Simulation summary

* otherwise H-passivated (110) surface of Si, cell's unreacted Si-H bonds (9, held in place) around the step SiH3CH3(g) → SiH2CH3* + H* (at two bonded surface atoms (bare Si and bare Si)), A_cell = 1.3 nm²: PBEsol Born charges (remark: not checked against measurements; rough, from few k-points) total IR intensity of their stretching modes before the reaction step (electric field normal to the surface) 68 km/mol
* α-cristobalite SiO₂(101) surface with 4.9 single silanol groups per nm², cell's unreacted O-H bonds (5, held in place) around the step O-SiH2I* + H2O → O-SiH2(OH)* + HI (earlier: SiH2I2 binds at O-H and loses I as HI), A_cell = 1.6 nm²: PBEsol Born charges (remark: not checked against measurements; rough, from few k-points) total IR intensity of their stretching modes before the reaction step (electric field normal to the surface) 35 km/mol